crystal  space group  system  functional  remark  result
tetragonal LuAlN₂  P4/mmm, tetragonal  -  PBEsol  -  volume 11.1 Å³ per atom
orthorhombic VZr₂CN₂  Immm, orthorhombic  -  PBEsol  -  magnetic moment 0.00 μB per atom
trigonal Mo₄Se₅Te₃  P3m1, trigonal  -  PET-OMat-S+D3(BJ) (machine-learned potential)  -  shear modulus (Hill average) 34.75 GPa; Young's modulus (Hill average) 84.67 GPa; elastic constant C11 157.6 GPa; elastic constant C12 45.97 GPa; elastic constant C13 14.54 GPa; elastic constant C33 55.34 GPa
YSc2InN4  Pmm2  +2.4% biaxial strain in the (001) plane, other dimensions held  PBE  -  energy relative to the unstrained cell 17.84 meV/atom; mean in-plane stress, positive in tension 9.409 GPa
Pb2HfTiO6  Pmm2  -  PBEsol  doubtful  electron effective mass 1.08 electron masses
wurtzite zinc telluride  P6₃mc, hexagonal  -  PBEsol  -  elastic constant C33 98.70 GPa; elastic constant C44 19.54 GPa
trigonal AlBP₂  P3m1, trigonal  with the lattice vectors of GaBP₂  r2SCAN  -  mean distance to the nearest neighbour 2.078 Å; mean distance from the Al site to its 4 nearest neighbours 2.276 Å
cubic calcium sulphate  F4̄3m, cubic  3 GPa  PBEsol  -  electron effective mass 0.71 electron masses